- Ag3FeCl6 (P-31m): r2SCAN+rVV10 formation energy per atom -0.81 eV per atom
- P4S4 (R3m): r2SCAN+D4 formation energy per atom -0.12 eV per atom; vs observed: P4S4 (phase not stated): formation enthalpy -170.5 kJ/mol (298 K)